AlSb0.1875P0.8125/Al0.4375In0.5625P heterojunction, coherently strained to (001)-oriented Al0.625Ga0.375As
functional: HSE06 + SOC
remark: the electron barrier from the first layer into the second and hole barrier from the first layer into the second missed their lab checks
ΔEc (Al0.4375In0.5625P relative to AlSb0.1875P0.8125): 0.346 eV

MoW5 (space group #65)
functional: DFT (r2SCAN)
smallest eigenvalue of the unscreened plasma frequency tensor: 7.17 eV
ħω of the lowest plasmon: 10.39 eV

Rh2Ni (space group #63)
functional: DFT (r2SCAN)
Curie transition temperature: 481 K
spin wave (SW) bandwidth WSW: 774 meV

TaLaBa2O6 (space group #12), La on the Ta site (LaTa), at the chemical potential limit most favorable to the defect
functional: r²SCAN with HSE06 band edges
remark: further charges may be stable
midgap formation energy: 0.49 eV

Ba3Ta6Si4O26 (space group P-62m), at 600 K
functional: DFT (r2SCAN)
50% thermal conductivity accumulation frequency at 100 nm grain size: 73 cm⁻¹
90% thermal conductivity accumulation frequency at 100 nm grain size: 577 cm⁻¹

NiCu (space group P-6m2)
functional: DFT (r2SCAN)
Néel temperature TN: 176 K
ΘCW: 190 K
maximum spin-wave velocity: 38 km/s

Rh5Mg2B3 (space group #127)
functional: DFT (r2SCAN)
C44: 17.9 GPa

ordered Cs3AuI0.5Br1.5 (space group #12)
functional: r²SCAN+rVV10
zz component of the Au electric-field-gradient tensor in its principal axis system: 0.77 ×10²¹ V/m²
EFG asymmetry parameter η at the Au site: 0.79
absolute value of eQV_zz/h at the gold nucleus: 10.2 MHz
highest ν_NQR(Au): 5.58 MHz

VPt2Ge (space group #51)
functional: r²SCAN + SOC
magnetic anisotropy constant K: 0.054 MJ/m³
MAE: 0.021 meV per magnetic atom

Zr2At3Br3 (space group #189)
functional: r²SCAN shifted to the HSE06 gap + SOC
refractive index n (λ = 589 nm): 2.21

β-aluminum fluoride, Al-site Ho (HoAl), Wyckoff position 8d at (0.25, 0.25, 0)
functional: r²SCAN with HSE06 band edges
remark: 4f levels left out
trap depth Ec − Et (0/-2): 0.03 eV

ZnFe5Sc2B2 (space group #127)
functional: r²SCAN + SOC
magnetic anisotropy constant K: 1.06 MJ/m³
MAE: 0.16 meV per magnetic atom
magnetocrystalline anisotropy field μ₀H_A: 3.3 T
magnetic hardness parameter √(K/(μ₀M_s²)): 1.42
upper limit of the energy product: 131 kJ/m³

Ba4IrAg3 (space group Pm), 193Ir Mössbauer spectrum
functional: DFT (r2SCAN)
electric quadrupole splitting at the iridium nucleus: 1.55 mm/s
zz component of the Ir electric-field-gradient tensor in its principal axis system: 10.0 ×10²¹ V/m²
EFG asymmetry parameter η at the Ir site: 0.06

Ti3Sc4O12 (space group #1)
functional: DFT (r2SCAN)
polaronic electron mass: 14 mₑ

Tl(0001)/corundum-type In2O3(0001) interface
functional: r²SCAN+rVV10
remark: this method failed a lab check: a work of adhesion's change between two substrates
wetting angle: 23 degrees

ordered FeSe0.5S0.5 (space group #99)
functional: r²SCAN+rVV10 shifted to the HSE06 gap
calculated optical absorption onset relative to Eg: 0.11 eV
E_onset (direct absorption, α = 10/μm): 2.82 eV
direct-transition absorption coefficient α(589 nm): 2.5 per μm
η_max of an ideal 0.5 μm thick solar cell (direct transitions only): 19.4 %

tin(IV) sulfite (space group #14), Sn-site Sb (SbSn), at the chemical potential limit most favorable to the defect
functional: r²SCAN with HSE06 band edges
midgap formation energy: 1.31 eV

Pt3Co (space group #44)
functional: DFT (r2SCAN)
Co 3d projected DOS at the Fermi level (states/eV per Co atom): 1.02
Pt 5d projected DOS at the Fermi level (states/eV per Pt atom): 0.85

SrFeN2 (space group P21/c)
functional: DFT (r2SCAN)
worst-axis ρ0λ: 598 ×10⁻¹⁶ Ω m²
charge-current spin polarization Pj: -17 %

Pt2Pd8Sb (space group #12)
functional: DFT (r2SCAN)
zz component of the Pt electric-field-gradient tensor in its principal axis system: -6.07 ×10²¹ V/m²
EFG asymmetry parameter η at the Pt site: 0.15

LaNi3Au2 (space group P6/mmm), 197Au Mössbauer spectrum
functional: DFT (r2SCAN)
electric quadrupole splitting at the gold nucleus: -3.48 mm/s
zz component of the Au electric-field-gradient tensor in its principal axis system: -32.8 ×10²¹ V/m²
EFG asymmetry parameter η at the Au site: 0.00

CaIrZnIn (space group C2/m)
functional: DFT (r2SCAN)
zz component of the Ir electric-field-gradient tensor in its principal axis system: -5.36 ×10²¹ V/m²
EFG asymmetry parameter η at the Ir site: 0.36

MnH2S2 (space group #12)
functional: r²SCAN+rVV10 shifted to the HSE06 gap
direct-transition absorption coefficient α(589 nm): 24 per μm

CuSrSF (space group #129), F-site O (OF), at the chemical potential limit most favorable to the defect
functional: r²SCAN with HSE06 band edges
midgap formation energy: 0.10 eV